Computed values

compound  system  method  remark  result
the aqueous cleavage of the Si-Si bond of Si(SiH3)F2-SiH3 (a cluster model of silicon) by F⁻  6 further explicit waters, etchant at 1 mol/L, associative path  ωB97M-V/SMD//B3LYP-D4  this method missed its lab check  activation free energy at 25 °C (largest rise from the reactants or any earlier minimum, on or off the pathway) 60.9 kJ/mol; log10(k_Eyring/s⁻¹) per bond at 25 °C with 1 mol/L etchant 2.1; Eyring log(k_2/M⁻¹ s⁻¹) per bond at 25 °C and infinite dilution 5.2
aqueous-phase hydrolysis of the Si-O linkage by water in the Si(OH)2F-OSi(OH)3 cluster representing SiO2  microsolvated by 6 additional waters, in pure water, associative channel  ωB97M-V/C-PCM//B3LYP-D4  this method missed its lab check  Gibbs free energy barrier at 25 °C (largest rise from the reactants or any preceding minimum) 48.8 kJ/mol; common logarithm of the transition-state theory (TST) rate per bond per second in pure water at 25 °C 4.2
aqueous-phase hydrolysis of the Si-N linkage by water in the SiF3-N(CH3)SiH3 cluster representing SiCN  associative mechanism in pure water, 3 extra explicit H2O, alternative to the lowest-energy path found  DLPNO-CCSD(T)/CBS//B3LYP-D4 plus ωB97M-V/SMD solvation  this method missed its lab check; rough, as a constrained structure stands in for a saddle; the vibrations don't confirm a saddle; a structure keeps a stray imaginary mode; ωB97M-V's Si-N barriers are far below those from measured etch rates  Gibbs free energy barrier at 25 °C (largest rise from the reactants or any preceding minimum) 53.6 kJ/mol
Ti–O bond cleavage in Ti(OH)F2-OTi(OH)3 (a cluster model of TiO2) by F⁻ in aqueous solution  explicit solvation by 3 extra H2O, etchant conc. 1 M, alternate mechanism to the lowest found, via initial addition of the new ligand to the metal  LC-ωPBE-D3(BJ)/SMD//B3LYP-D4  this method missed its lab check; rough, as a constrained structure stands in for a saddle; the metal has fewer neighbors than in many solids, so may react far more easily than its film; the metal may hold too few waters; ωB97M-V's barriers on metals are below measured ones; forms with a further bridge, which can be much lower, were left out  Gibbs free energy barrier at 25 °C (largest rise from the reactants or any preceding minimum) 44.2 kJ/mol